With DFT-PBE, we obtain for Na₆CSe in P-6m2, No. 187 (remark: doubtful: it includes the strain energy of another functional's geometry) an energy of formation of 0.12 eV/atom.
Calculations on cubic BaZrO₃ in Pm-3m, No. 221 with DFT-PBEsol yield a static permittivity of 64.3. In experiments on it, the static permittivity is 40 (ceramic, at 7 GHz).
Calculations on ScInN2 in C2/m (+1% biaxial strain in the (001) plane) with DFT-PBEsol yield a hole mass (harmonic mean over directions) of 0.564 m_e, an energy relative to the unstrained cell of 2.495 meV/atom and a mean in-plane stress, positive in tension of 3.483 GPa.
Calculations on Mg₂CaHgO₄ in R3m, No. 160 (pressure: 5 GPa) with vdW-DF yield a mean electron mass of 0.41 m_e.